{"formula": "Co2 Li2 O12 S3", "sg": "I-4", "case": "element: Li", "xc": "r2SCAN+U", "energy above hull after full Li removal [meV atom⁻¹]": 88}
{"formula": "As1 Li1 Mn2 O6", "sg": "R3", "case": "element: Li", "xc": "r2SCAN+U", "energy above hull after full Li removal [meV atom⁻¹]": 74}
{"formula": "Co2 Li3 O11 P3", "sg": "P1", "case": "element: Li", "xc": "r2SCAN+U", "energy above hull after full Li removal [meV atom⁻¹]": 89}